First-principles data

According to GGA-PBE, a neutral Cd-site vacancy (next to 3 S and 1 Se) in Cd3S2Se [P3m1] (24-atom cell, from the pure elements) (remark: doubtful: it includes the strain energy of another functional's geometry) has a formation enthalpy of 3.43 eV.

At the HSE06@PBE level, neutral antisite Ga on the In sublattice in ordered In0.25Ga0.75Te0.5Se0.5 [P3m1] (32-atom cell) shows a calculated maximum bandgap in the neighbourhood of the Fermi energy of 0.538 eV and a calculated ε(lowest unoccupied) − ε(highest occupied) of 0.538 eV.

According to r²SCAN, a neutral F-site vacancy (site 1 of 2) in trirutile-type Li2TiF6 (36-atom cell, from the pure elements) (remark: doubtful: it includes the strain energy of another functional's geometry) has a formation enthalpy of 5.21 eV.

At the MACE-MPA-0 (machine-learned potential) level, TiTa2NbCo8 [P3m1] shows a Hill-averaged shear modulus GH of 64.50 GPa, a Young's modulus (Voigt–Reuss–Hill average) of 175.3 GPa, an elastic stiffness constant C11 of 319.3 GPa, an elastic stiffness constant C12 of 167.2 GPa, an elastic stiffness constant C13 of 152.2 GPa and an elastic stiffness constant C33 of 286.0 GPa.